In experiments on HgTe (F-43m), the density is 8.079 g/cm³ (single crystal, 290 K).
Q: What does r2SCAN+D4 give for HgTe (space group P3221)?
A: The density is 8.66 g/cm³ and the energy above competing phases is 23 meV/atom.

Q: What does r2SCAN meta-GGA give for TbIrSn (space group P-62m)?
A: The density is 12.31 g/cm³, the energy above competing phases is -70 meV/atom and the states at Fermi level is 0.76 per eV per atom.

Task: estimate the r2SCAN+rVV10 result for tetragonal Zn₂GeSe₄ (space group I-4).
Answer: density 5.26 g/cm³, energy above competing phases 7 meV/atom and cohesive energy 3.20 eV/atom

Q: What does r2SCAN+rVV10 give for tetragonal cesium europium bromide (Cs₂EuBr₄) (space group I4/mmm)?
A: The density is 4.02 g/cm³, the energy above competing phases is 41 meV/atom and the cohesive energy is 3.56 eV/atom.

As measured, ThSiSe (tetragonal, P4/nmm) has a density of 7.96 g/cm³ (directly measured density).
Q: What does HSE06 hybrid DFT give for orthorhombic ThSiSe (space group Imm2)?
A: The density is 8.00 g/cm³.

Q: What does DFT-LDA give for tetragonal erbium nickel arsenide (ErNi₂As₂) (space group I4/mmm)?
A: The density is 9.71 g/cm³ and the states at Fermi level is 0.32 per eV per atom.

Q: What does r2SCAN+rVV10 give for trigonal lithium zirconium nitride (space group P-3m1)?
A: The density is 4.40 g/cm³, the energy above competing phases is -116 meV/atom and the cohesive energy is 5.12 eV/atom.

Q: What does r2SCAN meta-GGA give for tetragonal lithium gallium titanium sulfide (LiGaTiS₄) (space group I-4)?
A: The density is 2.64 g/cm³, the energy above competing phases is 125 meV/atom and the cohesive energy is 4.19 eV/atom.

Q: What does r2SCAN meta-GGA give for orthorhombic praseodymium iridium germanide (PrIrGe₂) (space group Immm)?
A: The density is 9.88 g/cm³, the energy above competing phases is -16 meV/atom and the states at Fermi level is 0.36 per eV per atom.

Task: estimate the r2SCAN+rVV10 result for CsSi3P3 (space group P2/m).
Answer: density 2.78 g/cm³ and cohesive energy 4.07 eV/atom

Task: estimate the r2SCAN meta-GGA result for hexagonal lutetium silver germanide (LuAgGe) (space group P-62m).
Answer: density 10.04 g/cm³, energy above competing phases -57 meV/atom, cohesive energy 4.33 eV/atom and states at Fermi level 0.10 per eV per atom

Q: What does r2SCAN meta-GGA give for triclinic copper platinum oxide (CuPt₇O₁₆) (space group P-1)?
A: The density is 10.97 g/cm³, the energy above competing phases is 6 meV/atom, the cohesive energy is 4.29 eV/atom and the states at Fermi level is 0.31 per eV per atom.

Task: estimate the r2SCAN+rVV10 result for monoclinic bismuth palladium platinum telluride (Bi₂Pd₂Pt₇Te₆) (space group Cm).
Answer: density 11.92 g/cm³, energy above competing phases 30 meV/atom, cohesive energy 4.54 eV/atom and states at Fermi level 0.44 per eV per atom

Task: estimate the GGA-PBE result for B2 YIn (space group Pm-3m).
Answer: density 6.33 g/cm³, energy above competing phases -20 meV/atom, cohesive energy 3.76 eV/atom and states at Fermi level 0.54 per eV per atom

Q: What does r2SCAN+rVV10 give for monoclinic manganese(III) oxychloride (space group P2₁/m)?
A: The density is 3.58 g/cm³, the energy above competing phases is 52 meV/atom and the cohesive energy is 4.36 eV/atom.

Task: estimate the r2SCAN+rVV10 result for rhombohedral Tl₃SbS₃ (space group R3m).
Answer: density 7.06 g/cm³ and cohesive energy 3.10 eV/atom

Q: What does r2SCAN meta-GGA give for Cs2LiCoH6 (space group P-3m1)?
A: The density is 3.62 g/cm³, the energy above competing phases is -46 meV/atom and the cohesive energy is 2.54 eV/atom.

Task: estimate the r2SCAN+rVV10 result for Ruddlesden-Popper Ba₂ZrO₄ (space group I4/mmm).
Answer: density 6.08 g/cm³, energy above competing phases -8 meV/atom and cohesive energy 6.57 eV/atom

Task: estimate the r2SCAN meta-GGA result for Heusler Co₂FeGe.
Answer: density 8.82 g/cm³, energy above competing phases -23 meV/atom, cohesive energy 4.70 eV/atom and states at Fermi level 0.15 per eV per atom

Q: What does r2SCAN meta-GGA give for orthorhombic cesium tetrachlorogallate (space group Pnma)?
A: The density is 2.87 g/cm³, the energy above competing phases is -92 meV/atom and the cohesive energy is 3.24 eV/atom.

Task: estimate the r2SCAN meta-GGA result for rhombohedral nickel bismuth arsenide (Ni₁₁Bi₃As₁₀) (space group R-3m).
Answer: density 8.69 g/cm³, energy above competing phases 38 meV/atom, cohesive energy 3.84 eV/atom and states at Fermi level 0.49 per eV per atom

As measured, TiS2 (P-3m1) has a density of 3.28 g/cm³ and a cohesive energy of 4.94 eV per atom (heats of formation).
Q: What does GGA-PBE give for TiS2 (space group Immm)?
A: The density is 3.85 g/cm³, the energy above competing phases is 152 meV/atom, the cohesive energy is 4.95 eV/atom and the states at Fermi level is 0.30 per eV per atom.

Q: What does r2SCAN meta-GGA give for NaBaH3 (space group Pm-3m)?
A: The density is 3.54 g/cm³ and the cohesive energy is 2.49 eV/atom.

When IrAl (Pm-3m) is measured, the density is 13.709 g/cm³ (X-ray).
Task: estimate the GGA-PBE result for CsCl-type IrAl.
Answer: density 13.27 g/cm³, energy above competing phases -293 meV/atom, cohesive energy 6.31 eV/atom and states at Fermi level 0.21 per eV per atom